| Crystal | Space group | Case | Functional | Result |
|---|---|---|---|---|
| Na4SSe | P4/mmm | - | r2SCAN | formation enthalpy -1.28 eV/atom |
| Al2ZrO5 | Cmcm | -1% biaxial strain in the (001) plane | MACE-MPA-0 (machine-learned potential) | strain energy per atom 2.036 meV per atom; avg. in-plane stress (+ = tension) -2.839 GPa |